Task: estimate the HSE06 hybrid DFT result for polar orthorhombic (Pca21) HfO₂ with La on 6.25% of the cation sites and W on 3.12% of the cation sites (at zero stress, single quasirandom Hf₂₉La₂WO₆₄ supercell without domain walls, tensor axes: 1 long axis, 3 along P (P = 0 in fluorite)) (remark: not checked against measurements).
Answer: C11 291 GPa, C22 386 GPa, C33 382 GPa, C23 124 GPa, C13 84 GPa and C12 112 GPa

Task: estimate the DFT (PBEsol) result for polar orthorhombic Hf₀.₅Zr₀.₅O₂ (space group 29) with cation-site Tm at 6.25% and compensating O vacancies on 1.56% of the O sublattice (at zero stress, single quasirandom Hf₁₅Zr₁₅Tm₂O₆₃ supercell without domain walls, tensor axes: 1 long axis, 3 along P (P = 0 in fluorite)) (remark: not checked against measurements).
Answer: C11 363 GPa, C22 373 GPa, C33 369 GPa, C23 127 GPa, C13 117 GPa and C12 148 GPa

Task: estimate the r²SCAN+rVV10 result for N-substituted o-Hf₀.₅Zr₀.₅O₂ (Pca2₁, polar) with N on 3.12% of anion sites and compensating vacancies on 1.56% of O sites (biaxially strained (0%) (111) film, one Hf₁₆Zr₁₆O₆₁N₂ special quasi-random supercell, monodomain state, direction 1 the long axis and direction 3 the polar axis, with P measured from fluorite) (remark: not checked against measurements).
Answer: C11 389 GPa, C22 397 GPa, C33 400 GPa, C23 134 GPa, C13 118 GPa and C12 152 GPa

Q: What does DFT-LDA give for polar orthorhombic (Pca21) ZrO₂ with Al on 3.12% of the cation sites and V on 3.12% of the cation sites (at zero stress, single quasirandom Zr₃₀AlVO₆₄ supercell without domain walls, tensor axes: 1 long axis, 3 along P (P = 0 in fluorite)) (remark: not checked against measurements)?
A: The C11 is 352 GPa, the C22 is 373 GPa, the C33 is 372 GPa, the C23 is 128 GPa, the C13 is 115 GPa and the C12 is 141 GPa.